| Compound | System | Method | Remark | Result |
|---|---|---|---|---|
| non-crystalline In-Ga oxide of metal composition In:Ga = 2:1 | In atom (neighbours O at 2.05, 2.13, 2.18, 2.25, 2.25 and 2.31 Å; nearest metal In at 2.94 Å; 6.07 Å from the defect) at an O vacancy holding one H (charge 0; as H on metal; the missing O was bonded to 2 In and 2 Ga; nearest metals In at 1.8 Å, Ga at 2.1 Å, In at 2.5 Å, Ga at 2.9 Å and In at 3.0 Å) | DFT-r2SCAN | not checked against measurements; a learned potential made the glass; it may ionize in a larger cell; this method's Ga and In couplings were 30 to 70% too small in two measured radicals; the isotropic part lacks core polarization; this form is never the stable one in HSE06 | isotropic ¹¹⁵In hyperfine coupling 93.8 MHz; principal ¹¹⁵In hyperfine value (smallest in size) 92.6 MHz; principal ¹¹⁵In hyperfine value (middle in size) 92.9 MHz; principal ¹¹⁵In hyperfine value (largest in size) 95.8 MHz |
| reaction H2* + Cl* → HCl* + H* on Si-terminated MnP-type RhSi(011) (axes b < a < c) precovered with 8.8 Cl per nm² | surface cell area 1.58 nm² | optB88-vdW//rev-vdW-DF2 | the same calculation in rev-vdW-DF2 missed its lab check on clean surfaces' barriers | activation barrier from the separately adsorbed reactants 0.71 eV; reverse activation barrier from the separately adsorbed products 0.66 eV |
| ordinary near-interface As–As bond in Al2O3/GaAs(001) (As-terminated substrate) | 1.0 Å into the GaAs from interface 1, the upper As-terminated (001) face of GaAs against Al2O3, total charge +1, reaction: among the atoms of As-H-As, a step that breaks As-As and As-H and forms As-As and As-H | r2SCAN + transition-state theory with a kT/h prefactor | one path at one site in one model; a more direct path may be much lower; not checked against measurements | log10 of the zero-point-corrected forward rate per second (at 125 °C) 5.1; log10 of the zero-point-corrected forward rate per second (at 400 °C) 8.5; log10 of the zero-point-corrected reverse rate per second (at 125 °C) 1.4; log10 of the zero-point-corrected reverse rate per second (at 400 °C) 6.3 |
| slab model of the tetragonal ZrO2 (100) surface (P42/nmc, free-standing, 5 cation layers) | pristine surface, indexed using lattice parameters 3.6, 3.6 and 5.2 Å | LDA on r2SCAN+rVV10 geometries | not checked against measurements; it may have no barrier to the lower form; only metastable | surface energy (mean of both faces) 1.74 J/m2; energy relative to the bulk monoclinic (P21/c) phase 867.7 meV per cation; magnitude of the difference between its faces' vacuum levels 0.00 eV |
| C hopping along the Cu/TiN coincidence interface (Cu(111) ∥ TiN(111), Ti-terminated) | lattices matched 4:3 by surface cells, in-plane rotation 30°, TiN lattice strained to fit by -2.4% and -2.4% | DFT-r2SCAN | this method missed its lab check; an idealized interface | migration barrier of the interstitial C (along [-101]) 0.97 eV; migration barrier of the interstitial C (along [1-21]) 0.97 eV |
| 4H-carborundum | Cl(C)–Ga(Si) center, 4H polytype, charge +1, spin 1/2, on the hexagonal site of C and the hexagonal site of Si, about Cs symmetry, nucleus: Si with 3 C at 1.83 Å, 1 Cl at 2.47 Å and 3 Si at 2.62 to 2.63 Å, with the most spin | DD-PBE0 on HSE06 geometries | the isotropic part lacks core polarization | isotropic ²⁹Si hyperfine coupling a -102 MHz; axial ²⁹Si hyperfine coupling b (A∥ = a + 2b) -43.9 MHz |
| YF3 surface with (010) orientation | ligand transfer F* + AlCl(CH3)2 → Cl* + AlF(CH3)2, which hands Cl to a top Y atom (originally bonded to 8 F), 1.66 nm² surface cell | HSE06-D3(BJ)//r2SCAN+rVV10 | not checked against measurements | adsorption energy before reaction (negative if bound) -1.58 eV; reaction energy (from the separated reactants to the separated products) -0.14 eV; reaction energy (from the separated reactants to the adsorbed products, before desorption) -2.03 eV; desorption energy of the gaseous product 1.88 eV |
| clean ZnS(110) in the B3 (zinc-blende) structure | etch step CH3F(g) → CH3 (on 1 S) + F (on 1 Zn) (CH3F breaking its C-F bond), 1.22 nm² surface cell | r2SCAN+rVV10 | not checked against measurements | activation barrier (from the adsorbed state) 1.11 eV; transition-state energy (relative to the separated reactants) 0.62 eV; reverse barrier 1.04 eV; overall barrier (largest rise from any state to a later one) 1.11 eV |